ZrAu2 (I4/mmm), (110) surface, 5.0 Å film by DFT (PBEsol) -> density of states within about 0.2 eV of the Fermi level 0.598 states/eV per atom
cubic RuPtZnAl(110) surface (#216), 17.0 Å thin film by HSE06 hybrid DFT (remark: doubtful) -> density of states within about 0.2 eV of the Fermi level 0.306 states/eV per atom
tetragonal MgInAl(100) surface (#129), 10.8 Å thin film by HSE06 hybrid DFT -> density of states within about 0.2 eV of the Fermi level 0.453 states/eV per atom
Nb4WGe3 (I4/mcm), (101) surface, 11.4 Å film by DFT (PBEsol) -> density of states within about 0.2 eV of the Fermi level 0.523 states/eV per atom
rutile-type IrO$_{2}$(101) surface, 7.7 Å thin film by EV93 -> density of states within about 0.2 eV of the Fermi level 0.565 states/eV per atom
triclinic PdAg$_{2}$GaF$_{6}$ (#2) by DFT (PBEsol) -> density of states within about 0.2 eV of the Fermi level 0.413 states/eV per atom, shear modulus (Hill average) 17.95 GPa, Young's modulus (Hill average) 49.32 GPa, Poisson's ratio (Hill average) 0.374, longitudinal speed of sound in a polycrystal 3.728 km/s, transverse speed of sound in a polycrystal 1.673 km/s
rhombohedral IrRhNi$_{2}$Al$_{4}$(11-20) surface (#166), 4.2 Å thin film by HSE06 hybrid DFT -> density of states within about 0.2 eV of the Fermi level 0.475 states/eV per atom
tetragonal TaNbSn(100) surface (#107), 8.8 Å thin film by r2SCAN+SOC -> density of states within about 0.2 eV of the Fermi level 0.684 states/eV per atom
orthorhombic ZnSn$_{4}$(010) surface (#68), 11.8 Å thin film by DFT (PBEsol) (remark: doubtful) -> density of states within about 0.2 eV of the Fermi level 0.408 states/eV per atom
tetragonal TiPd$_{3}$Zn$_{2}$(101) surface (#123), 11.0 Å thin film by DFT-LDA -> density of states within about 0.2 eV of the Fermi level 0.748 states/eV per atom, largest spin moment on one atom 0.001 μB
orthorhombic VIr$_{2}$Al$_{8}$(001) surface (#71), 16.6 Å thin film by HSE06 hybrid DFT -> density of states within about 0.2 eV of the Fermi level 0.277 states/eV per atom
HfGeTe, (100)-oriented slab, around 10 angstroms thick, outermost germanium swapped out for lead by vdW-DF3-opt2 -> density of states within about 0.2 eV of the Fermi level 0.358 states/eV per atom